trigonal NbTaVN₃ (P3m1, #156)
functional: PBEsol
N(E) within ~0.2 eV of EF: 0.581 states/eV per atom

cubic SnGaPt₆ (Fm3̄m, #225), at 9 GPa
functional: r2SCAN
N(E) within ~0.2 eV of EF: 0.458 states/eV per atom

rhombohedral Hf₂MgN (R3m, #160)
functional: MGGAC
N(E) within ~0.2 eV of EF: 0.462 states/eV per atom
Fermi-surface average of vF: 3.930 10⁵ m/s

BaSrMg2In6 (C222), -1.5% biaxial strain in the (001) plane
functional: AM05
N(E) within ~0.2 eV of EF: 0.311 states/eV per atom

hexagonal GaTi₄SiC₂ (P6̄m2, #187), on the lattice of Ti4CdSiC2
functional: HISS
N(E) within ~0.2 eV of EF: 0.287 states/eV per atom

monoclinic Cd₄Y (P2₁/m, #11), on the lattice of YGa4
functional: HSE06
remark: doubtful: a control may not isolate what it is meant to, or may not be quite as described
N(E) within ~0.2 eV of EF: 0.517 states/eV per atom

tetragonal Y₂La₂Ge₂O (I4/mmm, #139)
functional: PBEsol+SOC
N(E) within ~0.2 eV of EF: 0.984 states/eV per atom

rhombohedral ZnCu₂CdSc₄ (R3̄m, #166), -1.5% biaxial strain in the (0001) plane
functional: r2SCAN+D3(BJ)-ATM
N(E) within ~0.2 eV of EF: 0.703 states/eV per atom
strain-induced change in total energy: 4.970 meV/atom
mean in-plane stress σ∥ (positive = tensile): -2.985 GPa